DFT results

Calculations on SrPbTi2O6 (#121) with DFT (PBEsol) (remark: doubtful) yield an average electron effective mass of 0.63 m_e. Calculations on ordered Hf0.75Zr0.25SSe (#6) with DFT (PBE) yield an average electron effective mass of 0.45 m_e. With DFT-LDA, we obtain for a 2D sheet of ordered MoS1.5Te0.5 (#8) (1 layer) an average electron effective mass of 0.50 m_e. Calculations on ordered Sc0.4In0.2Ga0.4N (#8) with DFT (PBE) yield an average electron effective mass of 0.20 m_e. Calculations on ordered YScHf0.5Zr0.5O5 (#8) with r2SCAN meta-GGA (remark: doubtful) yield an average electron effective mass of 0.64 m_e. With DFT-LDA, we obtain for MgSiO3 (#161) an average electron effective mass of 0.43 m_e. Calculations on Na3Cl2I (#164) with vdW-DF2 yield an average electron effective mass of 0.37 m_e. With DFT (PBEsol), we obtain for Sc4AlInN6 (C2/m) an average electron effective mass of 0.40 m_e. Calculations on a 2D sheet of ordered Hf0.75Zr0.25S2 with DFT (PBE) (remark: doubtful) yield an average electron effective mass of 0.47 m_e. With r2SCAN meta-GGA, we obtain for WMoS3Se (Cm) (remark: doubtful) an average electron effective mass of 0.59 m_e. Measurements on MoSe2 (P63/mmc) find an electron mass of 0.8 m_e (monolayer). With PBE+D3(BJ), we obtain for 3R-MoSe2 (#160) an average electron effective mass of 0.56 m_e. With r2SCAN+D3(BJ), we obtain for Cu3AgCl4 (#215) an average electron effective mass of 0.27 m_e. Calculations on SnPtS3Se (#6) with PBE+D3(BJ) yield an average electron effective mass of 0.74 m_e. Calculations on ordered SnS0.5Se0.5 (#38) with rev-vdW-DF2 yield an average electron effective mass of 0.19 m_e. Calculations on Mg3Al2Si3N8 (Pm) with r2SCAN meta-GGA yield an average electron effective mass of 0.38 m_e. With r2SCAN meta-GGA, we obtain for CdInGaSe4 (#16) an average electron effective mass of 0.15 m_e. With DFT (PBE), we obtain for YScTaNbO8 (P2) (remark: doubtful) an average electron effective mass of 3.46 m_e. With revTPSS, we obtain for H4MnO2BrCl (#8) (remark: not the ground state; doubtful) an average electron effective mass of 2.07 m_e. Calculations on a sheet of monoclinic GeP (C2/m) (2 layers) with DFT-LDA yield an average electron effective mass of 0.28 m_e. Calculations on In2Al5AsSb3P3 (#8) with DFT-LDA yield an average electron effective mass of 0.11 m_e. Calculations on Sc2TiSiO7 (#8) with r2SCAN meta-GGA yield an average electron effective mass of 3.24 m_e. Calculations on HfZrS3Se (Cm) with optB88-vdW (remark: doubtful) yield an average electron effective mass of 0.55 m_e. Calculations on a 2D sheet of SnHfO3 (#148) (2 layers) with DFT-LDA yield an average electron effective mass of 1.06 m_e. Calculations on Sn2AsBr (#31) with DFT (PBE) yield an average electron effective mass of 0.22 m_e. With r2SCAN meta-GGA, we obtain for Sc2Ga2SiO8 (#12) an average electron effective mass of 0.65 m_e. Calculations on a 2D sheet of ordered InTe0.5Se0.5 (#12) (1 layer) with DFT-LDA yield an average electron effective mass of 0.38 m_e. With PBE+D3(BJ), we obtain for a 2D sheet of CuTe2Cl (#14) (2 layers) an average electron effective mass of 2.68 m_e. With GLLB-SC, we obtain for a 2D sheet of GaS (#187) (4 layers) an average electron effective mass of 0.50 m_e. Calculations on MgZn5O6 (#157) with PBE+D3(BJ) yield an average electron effective mass of 0.18 m_e. With BLYP, we obtain for SnGeSi2O8 (P1) an average electron effective mass of 0.67 m_e. With DFT (PBE), we obtain for orthorhombic GeS (#62) an average electron effective mass of 0.26 m_e. When InSe (phase not stated) is measured, the electron mass is 0.143 m_e. With r2SCAN+rVV10, we obtain for epsilon-InSe (P-6m2) an average electron effective mass of 0.10 m_e.